First-principles data

formula, symmetry, theory, absorption of a small sphere in water (400 to 700 nm) [μm²/μm³], absorption of a small sphere in water (700 to 1350 nm) [μm²/μm³]
tetragonal SrAu2P, #119, r2SCAN, 6.1, 8.2
trigonal HfNb3C2As2, #156, r2SCAN, 14, 4.5